[r2SCAN] AlCa₃Ga₂NbO₁₄Si₂ (C2), ε = +1% along [100], all other strain components zero: strain energy per atom = 0.602 meV/atom, uniaxial stress (tension positive) = 1.569 GPa
[r2SCAN] zinc-blende SeZn (F-43m), [110]–[001] shear strain: +1.8%: strain energy per atom = 0.942 meV/atom, shearing stress = 0.738 GPa
[PBEsol] calcium aluminum gallium oxide (CaAlGa₃O₇) (P1), -1% axial strain in the [010] direction: strain energy per atom = 0.282 meV/atom, uniaxial stress (tension positive) = -0.686 GPa
[r²SCAN+SOC] cesium zinc fluoride (Cs₂ZnF₅) (P4/mmm), -1% isotropic strain within the (001) plane: strain energy per atom = 0.360 meV/atom, average in-plane stress (tensile positive) = -0.306 GPa